DFT results

[r2SCAN] SnHgCuAgS₄ [I-4], +1.5% biaxial strain in the (100) plane: calculated band gap = 0.00 eV
[r2SCAN] PbCaTe₂ [Cmmm]: volume = 33.8 Å³/atom
[r2SCAN] AgLiLa₄Mg₆ [Fmm2]: density = 4.127 g/cm³, mean distance to the nearest neighbour = 3.137 Å, lattice constant a = 6.719 Å, lattice constant b = 10.63 Å, lattice constant c = 18.39 Å, mean distance from the Li site to its 11 nearest neighbours = 3.344 Å
[r2SCAN] scheelite VLuO₄, -1.2% biaxial strain in the (110) plane: static dielectric constant = 15.9
[r2SCAN] AuPd [R-3m]: volume = 16.2 Å³/atom
[PET-OMat-S (machine-learned potential)] In5GaN2Bi4 [C2]: bulk modulus = 47 GPa
[rVV10] MoTaS₃Te [P3m1]: lowest optical phonon at the zone centre (negative if imaginary) = 23.03 cm⁻¹
[WC] cubic AgCs₂SbCl₆: calculated smallest direct gap = 2.258 eV
[LAK] cubic CeO₂, +2% biaxial strain in the (001) plane: energy relative to the unstrained cell = 11.95 meV/atom, mean in-plane stress, positive in tension = 7.391 GPa
[MACE-MPA-0 (machine-learned potential)] RbHI2 [I4/mcm]: shear modulus (Hill average) = 5.32 GPa, Young's modulus (Hill average) = 13.48 GPa, elastic constant C11 = 20.84 GPa, elastic constant C12 = 11.24 GPa, elastic constant C13 = 5.13 GPa, elastic constant C33 = 10.34 GPa
[HISS] SiGe7 [P-4m2]: calculated band gap = 1.18 eV
[PBEsol] PtSrSeO₆ [P312] (remark: doubtful): electron effective mass = 1.47 m_e